Calculated properties

Within DFT (PBEsol), the band of the antisymmetric C-H stretch of CH3 bonded to N (the lower in wavenumber of 2 such; 2 modes per cell) at the reacting site after the step O-H* + SiMe2(NMe2)2 → O-SiMe2(NMe2)* + HNMe2 on hydroxylated α-Al2O3(0001) with a bridging OH density of 15.3 nm⁻² (simulation cell of 1.4 nm²) (remark: not checked against measurements; the product may have lower forms; rough, from few k-points) is found to have a sum of the two in-plane components of the infrared intensity per cell of 86 km/mol. The band of the antisymmetric Hf-O stretch of O bonded to two Hf (mixed with the motion of the slab's own bonds; one mode per cell) at the reacting site after the step Hf-O-H* + HfCl4 → Hf-O-HfCl3* + HCl (earlier: HfCl4 binds at O-H and loses Cl as HCl, then H2O replaces the grafted group's Cl with OH, releasing HCl (three times)) on α-cristobalite SiO2(101) with 4.9 single silanols per nm² (1.6 nm² cell) was studied in DFT (PBEsol) (remark: not checked against measurements; the product may have lower forms; less sure, as it couples to atoms that were held; rough, from few k-points), where its sum of the two in-plane components of the infrared intensity per cell equals 330 km/mol. The band of the antisymmetric N-C stretch of CH3 bonded to N (mixed with the skeletal bend at Si bonded to two C and two N; one mode per cell) at the reacting site after the step N-H* + SiMe2(NMe2)2 → N-SiMe2(NMe2)* + HNMe2 on (0001)-oriented β-Si3N4 with 6.0 NH2 and 6.0 NH surface species per nm² (simulation cell of 1.5 nm²) was studied in r2SCAN+rVV10 (remark: not checked against measurements; the product may have lower forms), where its IR band intensity per simulation cell (electric field along the surface normal) equals 3.9 km/mol. The band of the Si-H stretch of SiH3 bonded to Sn (one mode per cell) at the reacting site after the step SiH4(g) → SiH3* + H* (at the two atoms of one dimer (bare Si and bare Sn)) on bare Si(001) slab with the (2×1) reconstruction (simulation cell of 2.4 nm²) was studied in r2SCAN+rVV10 (remark: not checked against measurements; this method's intensities are noisy on Si and Ge, and weak ones by twofold or more; the product may have lower forms), where its IR band intensity per simulation cell (electric field along the surface normal) equals 29 km/mol. The band of the rock of CH3 bonded to Ru and Si (mixed with the rock of CH3 bonded to Si; the 3rd highest in wavenumber of 3 such; 3 modes per cell) at the reacting site before the step Cl* + SiMe3* → SiMe3Cl (earlier: SiMe3Cl dissociates at its bond to Cl) on bare ruthenium (0001) substrate (simulation cell of 1.0 nm²) was studied in r2SCAN+rVV10 (remark: not checked against measurements), where its IR band intensity per simulation cell (electric field along the surface normal) equals 3.4 km/mol. Within rev-vdW-DF2, the band of the O-H stretch of hydrogen-bonded OH2 bonded to Al (the 3rd highest in wavenumber of 6 such; one mode per cell) on AlN(0001) surface with 75% of the surface Al sites terminated by OH and 25% by H2O (simulation cell of 1.0 nm²) (remark: not checked against measurements; the slab has an unscreened polarization field) is found to have an IR band intensity per simulation cell (electric field along the surface normal) of 3.8 km/mol. The band of the bend of SiH bonded to three C (10 modes per cell) at the reacting site before the step Si-H* + MoO2Cl2 → Si-MoO2Cl* + HCl on 4H-SiC(0001), with one H on each top Si atom (1.0 nm² cell) was studied in r2SCAN+rVV10 (remark: not checked against measurements), where its IR band intensity per simulation cell (electric field along the surface normal) equals 0.0 km/mol. Within r2SCAN+rVV10, the band of the Ge-H stretch of GeH bonded to Ge and two Si (one mode per cell) at the reacting site after the step Si-H* + Hf(NMe2)4 → Si-Hf(NMe2)3* + HNMe2 on H-passivated Si0.5Ge0.5(100)-2×1 surface with one H atom per dimer atom (simulation cell of 1.2 nm²) (remark: not checked against measurements; this method's intensities are noisy on Si and Ge, and weak ones by twofold or more; one random arrangement of the alloy; the product may have lower forms) is found to have an IR band intensity per simulation cell (electric field along the surface normal) of 20 km/mol. Within r2SCAN+rVV10, the band of the antisymmetric deformation of CH3 bonded to N (the lower in wavenumber of 2 such; 3 modes per cell) at the reacting site after the step Ge-H* + Hf(NEtMe)4 → Ge-Hf(NEtMe)3* + HNEtMe on Ge(100)-(2×1), with one H on each dimer atom (1.3 nm² cell) (remark: not checked against measurements; this method's intensities are noisy on Si and Ge, and weak ones by twofold or more; the product may have lower forms) is found to have an IR band intensity per simulation cell (electric field along the surface normal) of 5.1 km/mol. The band of the bend of OH bonded to two Hf (mixed with the bend of CH bonded to two C; the higher in wavenumber of 2 such; one mode per cell) at the reacting site after the step OH* + aniline → NHPh* + H2O on hydroxylated monoclinic HfO2(-111) slab carrying 2.3 bridging and 2.3 terminal OH groups per square nanometer (simulation cell of 1.3 nm²) was studied in DFT (PBEsol) (remark: not checked against measurements; the product may have lower forms), where its IR band intensity per simulation cell (electric field along the surface normal) equals 3.1 km/mol.